{"compound": "SrCa2InN", "space_group": "P4/mmm", "method": "r²SCAN+rVV10", "zz component of the Sr electric-field-gradient tensor in its principal axis system [×10²¹ V/m²]": -14.5, "Sr-site field-gradient asymmetry parameter": 0.24, "abs(CQ) for Sr [MHz]": 107, "frequency of the uppermost Sr NQR line [MHz]": 17.8, "zz component of the Ca electric-field-gradient tensor in its principal axis system [×10²¹ V/m²]": -9.43, "Ca-site field-gradient asymmetry parameter": 0.07}
{"compound": "KSb2(PO4)(SO4)2", "space_group": "P-1", "method": "DFT (r2SCAN)", "zz component of the K electric-field-gradient tensor in its principal axis system [×10²¹ V/m²]": 1.00, "K-site field-gradient asymmetry parameter": 0.19, "abs(CQ) for K [MHz]": 1.46, "frequency of the uppermost K NQR line [MHz]": 0.733, "zz component of the P electric-field-gradient tensor in its principal axis system [×10²¹ V/m²]": -0.26, "P-site field-gradient asymmetry parameter": 0.35}
{"compound": "C17H17N3O2S", "space_group": "P21", "method": "r²SCAN+rVV10", "zz component of the S electric-field-gradient tensor in its principal axis system [×10²¹ V/m²]": -1.66, "S-site field-gradient asymmetry parameter": 0.18, "abs(CQ) for S [MHz]": 2.79, "frequency of the uppermost S NQR line [MHz]": 1.40}
{"compound": "indium oxyfluoride (InOF)", "space_group": "Pmmn", "method": "r²SCAN+rVV10", "zz component of the In electric-field-gradient tensor in its principal axis system [×10²¹ V/m²]": 10.3, "In-site field-gradient asymmetry parameter": 0.90, "abs(CQ) for In [MHz]": 193, "frequency of the uppermost In NQR line [MHz]": 29.9, "zz component of the O electric-field-gradient tensor in its principal axis system [×10²¹ V/m²]": 3.52, "O-site field-gradient asymmetry parameter": 0.23}
{"compound": "calcium hafnium titanium phosphide (Ca2HfTiP4)", "space_group": "P2/m", "method": "DFT (r2SCAN)", "zz component of the Hf electric-field-gradient tensor in its principal axis system [×10²¹ V/m²]": -5.11, "Hf-site field-gradient asymmetry parameter": 0.20, "abs(CQ) for Hf [MHz]": 417, "frequency of the uppermost Hf NQR line [MHz]": 88.9, "zz component of the Ti electric-field-gradient tensor in its principal axis system [×10²¹ V/m²]": -1.19, "Ti-site field-gradient asymmetry parameter": 0.08}
{"compound": "FePd6Au3", "space_group": "P21/m", "method": "DFT (r2SCAN)", "zz component of the Fe electric-field-gradient tensor in its principal axis system [×10²¹ V/m²]": -0.94, "Fe-site field-gradient asymmetry parameter": 0.61}
{"compound": "HfTaMn intermetallic", "space_group": "I4mm", "method": "DFT (r2SCAN)", "zz component of the Hf electric-field-gradient tensor in its principal axis system [×10²¹ V/m²]": -3.27, "Hf-site field-gradient asymmetry parameter": 0.00, "abs(CQ) for Hf [MHz]": 266, "frequency of the uppermost Hf NQR line [MHz]": 57.1, "zz component of the Ta electric-field-gradient tensor in its principal axis system [×10²¹ V/m²]": 13.4, "Ta-site field-gradient asymmetry parameter": 0.00}
{"compound": "C7H6Cl2O3S", "space_group": "P-1", "method": "r²SCAN+rVV10", "zz component of the S electric-field-gradient tensor in its principal axis system [×10²¹ V/m²]": -26.2, "S-site field-gradient asymmetry parameter": 0.67, "abs(CQ) for S [MHz]": 43.9, "frequency of the uppermost S NQR line [MHz]": 23.6}